Computed values

triclinic Ba3(PSe4)(PO4) in P-1, no. 2 (absolute temperature 300 K) was studied in r2SCAN, where its size of cubic forces relative to harmonic forces in per cent for classical thermal motion equals 15, its Γ_4ph as a percentage of Γ_total for heat-carrying phonons equals 17 and its percentage of lattice thermal conductivity from wave-like tunnelling equals 46.
Within r2SCAN, orthorhombic BaGeOF4 in Pbcm, no. 57 (absolute temperature 300 K) is found to have a size of cubic forces relative to harmonic forces in per cent for classical thermal motion of 16, a Γ_4ph as a percentage of Γ_total for heat-carrying phonons of 9 and a percentage of lattice thermal conductivity from wave-like tunnelling of 12.
Within r²SCAN+rVV10, Mn3PS8 in R-3m (at 300 K) is found to have a size of cubic forces relative to harmonic forces in per cent for classical thermal motion of 16, a Γ_4ph as a percentage of Γ_total for heat-carrying phonons of 5 and a percentage of lattice thermal conductivity from wave-like tunnelling of 1.
gamma-Ca2SiO4 in Pnma (at 600 K) was studied in r2SCAN, where its size of cubic forces relative to harmonic forces in per cent for classical thermal motion equals 20, its Γ_4ph as a percentage of Γ_total for heat-carrying phonons equals 9 and its percentage of lattice thermal conductivity from wave-like tunnelling equals 16.